{"formula": "IrLiRb2Br6", "sg": "P-3m1", "xc": "RS-DDH", "computed band gap [eV]": 4.21}
{"formula": "Y2C3N6", "sg": "C2/m", "case": "biaxial ε∥ = -3%, (001) plane", "xc": "HISS", "computed band gap [eV]": 3.99}
{"formula": "InGa2PAs2", "sg": "I-4m2", "xc": "HSEsol", "computed band gap [eV]": 1.29}
{"formula": "CdPb6Se7", "sg": "I4/mmm", "xc": "LC-ωPBE", "computed band gap [eV]": 4.77}
{"formula": "PdLaMgSi2", "sg": "F222", "xc": "vdW-DF3-opt2", "computed band gap [eV]": 0.00}
{"formula": "Hf2RhAu3", "sg": "P4mm", "case": "-1% uniaxial strain along [110]", "xc": "hybrid DFT (HSE06)", "computed band gap [eV]": 0.00}
{"formula": "zinc-blende BeS", "sg": "F-43m", "xc": "r2SCAN+D3(BJ)", "computed band gap [eV]": 3.57, "observed": "band gap 5.5 eV"}
{"formula": "Ti3Mo3RhCu", "sg": "R3", "xc": "hybrid DFT (HSE06)", "computed band gap [eV]": 0.00}
{"formula": "YIn2AlN4", "sg": "Cmmm", "xc": "hybrid DFT (HSE06)", "computed band gap [eV]": 1.44}
{"formula": "IrTeCl", "sg": "P3m1", "xc": "HSE06+D3(BJ)", "computed band gap [eV]": 2.02}
{"formula": "YLaLiNaTe4", "sg": "P2/m", "xc": "DD-RSH-CAM", "computed band gap [eV]": 2.03}
{"formula": "PdTi2ZrO", "sg": "I4/mcm", "xc": "hybrid DFT (HSE06)", "computed band gap [eV]": 0.00}
{"formula": "TiZrNSe", "sg": "R3m", "xc": "DFT (PBEsol)", "computed band gap [eV]": 0.00}
{"formula": "RbAu3S2", "sg": "P-3m1", "xc": "hybrid DFT (HSE06)", "computed band gap [eV]": 2.90}
{"formula": "ZnMg6Se3Te4", "sg": "R3m", "xc": "DFT (r2SCAN)", "computed band gap [eV]": 2.29}
{"formula": "delafossite copper indium oxide", "sg": "R-3m", "case": "+0.5% strain applied along the [0001] axis", "xc": "hybrid DFT (HSE06)", "computed band gap [eV]": 1.65}